First-principles data

- reaction of the F⁻ anion with GeH₂(SiH₃)–SiH₃ (model compound for SiGe) that cleaves the Ge–Si linkage in water, 1 extra explicit H2O, 1 M etchant, direct path, no adduct: DLPNO-CCSD(T)/CBS//B3LYP-D4 plus ωB97M-V/SMD solvation (remark: this method missed its lab check; the change with temperature is unreliable; with so few waters the barrier may be far off; ωB97M-V's barriers for Ge and SiGe are far above those from measured etch rates) log10 of the Eyring rate per bond in s⁻¹ (80 °C, 1 mol/L of etchant) -10.9